According to rev-vdW-DF2, cupric iodide (space group C2/m, No. 12) has an avg. NN distance at the I site (2 neighbors) of 2.620 Å.